Simulation summary

gas-phase TS connecting the reactants HfI4 and Si(NH2)(OSiH3)3 with the products Hf(NH2)I3 and SiI(OSiH3)3, singlet path; second reactant: a molecular model of an amino group on oxide; surface modeled: silicon oxynitride by ωB97X-D3(BJ) (remark: another of the model's groups binds in the highest saddle, which may lie too low) -> length of the forming Si–I bond 3.27 Å, Mayer bond order of the forming Si-I bond 0.25